Computed values

PBEsol gives As substituting for Se in BeCu2GeSe4 (I-42m) (1 in 16) an average DOS within approximately ±0.4 eV of the Fermi level of 0.248 states/eV per atom. HSE06 gives a neutral O interstitial in Ir4Rh5 (I4/mmm) (27-atom cell, Rh-rich) (remark: doubtful: it includes the strain energy of another functional's geometry) a formation enthalpy of 3.4 eV. PBEsol gives a Cr2Ti2C3(10-11) slab (R-3m) (5.1 Å thick film) a magnetic moment of 0.2 Bohr magnetons per atom. PBEsol gives a LaBaNO(11-20) slab (R3m) (9.4 Å thick film) a computed E_gap of 0.9 eV. optB88-vdW gives a CuTi2H2(100) slab (I4/mmm) (7.8 Å thick film) a vacuum work function of 4.0 eV. r²SCAN predicts that a neutral Pb vacancy (next to 2 S, 1 Se and 3 Te) in Pb4SSeTe2 (P2/m) (32-atom cell) has an average outward displacement of the defect's nearest neighbors of 0.117 Å and a largest displacement of a host atom of 0.353 Å. r²SCAN gives Y replacing Ba (YBa) in Ti2LaBaO6 (P4/mmm) (1 out of 4) an average DOS within approximately ±0.4 eV of the Fermi level of 0.321 states/eV per atom. r²SCAN predicts that Pb replacing In (PbIn) (site 2 of 3) in tetragonal In2S3 (1 out of 16) has a unit cell dimension a of 7.731 Å, a c-axis length of 32.67 Å, a mean distance between the dopant and its 4 nearest neighbours of 2.647 Å and a ΔV_atom/V_atom of 1.485 %. SG4 predicts that InCu2Au (I-4m2) has an average DOS within approximately ±0.4 eV of the Fermi level of 0.294 states/eV per atom. LDA gives the (100) surface of Sr2CoPtO6 (I4/m) (5.2 Å film) (remark: doubtful: it includes the strain energy of another functional's geometry) a surface energy of 1.2 J/m2. vdW-DF2 predicts that La3RhZn3SnGe (P-6) has an average DOS within approximately ±0.4 eV of the Fermi level of 0.457 states/eV per atom. HSE06 predicts that Sn replacing Mg (SnMg) in trirutile-type Ta2MgO6 (1 out of 4) has a unit cell dimension a of 4.776 Å, a c-axis length of 9.341 Å, a mean distance between the dopant and its 6 nearest neighbours of 2.304 Å and a ΔV_atom/V_atom of 3.989 %. r²SCAN predicts that the neutral Fe vacancy (VFe) in Ni2PtFe (I4/mmm) (supercell size: 32 atoms) has an average DOS within approximately ±0.4 eV of the Fermi level of 0.754 states/eV per atom, a spin polarization near the Fermi level of -63.47 %, a M_tot per cell of 37.6 μB and a maximum local spin moment of 3.286 μB. r2SCAN+rVV10 gives Pb replacing In (PbIn) in SnInBaH (P3m1) (1 out of 9) (remark: doubtful) a substitution energy of 1.1 eV. r²SCAN predicts that Sn replacing B (SnB) in chalcopyrite CuBS2 (1 out of 8) has a M_tot per cell of 1 μB and a maximum local spin moment of 0.191 μB. PBEsol gives a Ni2Pd3Fe3Mn2(110) slab (P4mm) (3.8 Å thick film) (remark: not the ground state) a computed E_gap of 0.0 eV. LDA+U predicts that UYO4 (I4_1/amd) (remark: doubtful) has an average DOS within approximately ±0.4 eV of the Fermi level of 0.034 states/eV per atom and a spin polarization near the Fermi level of 97.69 %. PBEsol predicts that Na replacing K (NaK) (site 4 of 4) in SnK4O4 (P-1) (1 out of 16) has a substitution energy of 0.2 eV. HSE06 gives YScO3 (Pnma) a computed E_gap of 6.4 eV. As measured, YScO3 (phase not stated) has a band gap of 5.8 eV (film, co-sputtered on Ge). WC predicts that Fe replacing Co (FeCo) in Al3CoRu2 (I4/mmm) (with 25% iron) has a spin polarization near the Fermi level of -17.63 %, a M_tot per cell of 2.758 μB and a maximum local spin moment of 2.262 μB. rev-vdW-DF2 gives In6TeS3Se2 (Cm) a hole effective mass mh* harmonically averaged over directions of 0.121 m_0. HSE06 gives an Al2GaInP4(100) slab (I-42m) (13.9 Å thick film) an EA of 3.9 eV. HSE06 predicts that a Ni4Co(100) slab (I4/m) (8.2 Å thick film) has a computed E_gap of 0.0 eV. r2SCAN+SOC predicts that an In2Ba3Ge4(110) slab (C2/m) (8.4 Å thick film) has an EA of 2.6 eV.